NpTe (Fm-3m), (110) surface, 6.5 Å film | PBEsol+SOC | WF: 3.0 eV